| Formula | Space group | System | Functional | Result |
|---|---|---|---|---|
| Ag7 Pb3 | C2/m | - | r2SCAN | near-Fermi-level density of states (DOS, window half-width ≈ 0.2 eV) 0.318 states/eV per atom |
| chromium aluminum carbide | R3m | - | HISS | near-Fermi-level density of states (DOS, window half-width ≈ 0.2 eV) 0.253 states/eV per atom; mean Fermi velocity ⟨vF⟩ 4.593 10⁵ m/s |
| eta-AuSn4 | Ccce | uniaxially strained by +3.6% along [100] | r2SCAN | near-Fermi-level density of states (DOS, window half-width ≈ 0.2 eV) 0.436 states/eV per atom; uniaxial stress (+ tensile, − compressive) 1.933 GPa |
| Ca1 La2 Mg3 Ni4 | C222 | - | LDA | near-Fermi-level density of states (DOS, window half-width ≈ 0.2 eV) 0.643 states/eV per atom |
| V5CoSi2 | P-4m2 | - | LDA | near-Fermi-level density of states (DOS, window half-width ≈ 0.2 eV) 0.773 states/eV per atom |
| Sn2 Te3 | R-3m | -1.5% (0001) biaxial strain | LDA | near-Fermi-level density of states (DOS, window half-width ≈ 0.2 eV) 0.408 states/eV per atom; E_strained − E_unstrained 2.318 meV per atom; average in-plane stress (tensile positive) -0.901 GPa |
| Y2PdMn3Sn4 | P-4m2 | on the lattice of Y2PdMn3Ga4 | r2SCAN | near-Fermi-level density of states (DOS, window half-width ≈ 0.2 eV) 0.449 states/eV per atom; spin polarisation near the Fermi level -33.52 %; elastic stiffness c11 131.0 GPa; elastic stiffness c12 175.3 GPa; elastic stiffness c13 180.3 GPa; elastic stiffness c33 123.4 GPa |
| Ca2 Ge3 Mg1 Pt4 | P-4m2 | - | MS-B86bl | near-Fermi-level density of states (DOS, window half-width ≈ 0.2 eV) 0.566 states/eV per atom |